Simulation summary

At the r²SCAN+rVV10 level, Al3CsSb2Te2 in C2/c shows a net magnetic moment of 0.00 μB per atom.
At the r²SCAN+rVV10 level, SnHg2Se4 in I-4 shows a density of 7.05 g/cm³, an energy above competing phases of 12 meV/atom and a cohesive energy of 2.57 eV/atom. When it is measured, the density is 7.03 g/cm³ (thiogallate (defect chalcopyrite), directly measured density).
At the r²SCAN, against HSE06's band edges level, a H_i center in InBe2HgCuTe5 in C222_1 shows a defect's donor level, below the conduction-band bottom of 1.04 eV, a defect's acceptor level, above the valence-band top of 0.44 eV, a defect's deepest level, from the nearer band edge of 0.44 eV and a formation energy of interstitial H⁺ at the valence-band top of 1.33 eV.
According to r²SCAN, LuLaTeO6 in P2_12_12_1 has a bulk modulus of 118 GPa.